{"compound": "Au2PdAg", "space_group": "F-43m, #216", "system": "at the lattice parameters of Au2NiAg", "method": "optB88-vdW", "computed E_g [eV]": 0.00}